{"compound": "Bi7Cs3Se12", "space_group": "Cm, No. 8", "system": "-1% uniaxial strain along [100]", "method": "GGA-PBEsol", "hole mass (harmonic mean over directions) [m_e]": 0.324, "energy relative to the unstrained cell [meV/atom]": 0.395, "uniaxial stress, positive in tension [GPa]": -0.374}
{"compound": "O5WZr", "space_group": "Pm, No. 6", "system": "+2% biaxial strain in the (001) plane, other dimensions held", "method": "GGA-PBEsol", "hole mass (harmonic mean over directions) [m_e]": 2.095, "energy relative to the unstrained cell [meV/atom]": 11.63, "mean in-plane stress, positive in tension [GPa]": 6.941}
{"compound": "CdMg4O5", "space_group": "I-4m2, No. 119", "method": "r²SCAN+rVV10", "remark": "doubtful", "hole mass (harmonic mean over directions) [m_e]": 1.611}
{"compound": "GaLu2S6Sc", "space_group": "P-6m2, No. 187", "method": "LDA", "hole mass (harmonic mean over directions) [m_e]": 0.274}
{"compound": "Ge2TeSe", "space_group": "Pmc21", "method": "vdW-DF-C09", "hole mass (harmonic mean over directions) [m_e]": 0.279}
{"compound": "LiNbO3-type lithium tantalate", "method": "GGA-PBE", "remark": "doubtful", "hole mass (harmonic mean over directions) [m_e]": 1.926}
{"compound": "Hg3Mg2O5", "space_group": "Imm2, No. 44", "method": "GGA-PBEsol", "remark": "doubtful: the gap is so narrow that the bands may be inverted", "hole mass (harmonic mean over directions) [m_e]": 1.360}
{"compound": "Hf2O10Zr3", "space_group": "C2/m, No. 12", "system": "on the lattice of Zr3Ti2O10", "method": "GGA-PBEsol", "hole mass (harmonic mean over directions) [m_e]": 0.698}
{"compound": "alpha-cesium antimony chloride", "space_group": "P321, No. 150", "method": "GGA-PBE", "hole mass (harmonic mean over directions) [m_e]": 0.983}
{"compound": "lutetium tantalate", "space_group": "P-4m2, No. 115", "method": "PW91", "hole mass (harmonic mean over directions) [m_e]": 1.442}
{"compound": "AlCl12K4Ta", "space_group": "R-3m, No. 166", "system": "+2.4% biaxial strain in the (10-10) plane", "method": "GGA-PBEsol", "hole mass (harmonic mean over directions) [m_e]": 2.043, "energy relative to the unstrained cell [meV/atom]": 0.162, "mean in-plane stress, positive in tension [GPa]": 0.384}
{"compound": "Sr2AlBiO6", "space_group": "Fm-3m", "system": "at 3 GPa", "method": "GGA-PBEsol", "remark": "doubtful", "hole mass (harmonic mean over directions) [m_e]": 0.916}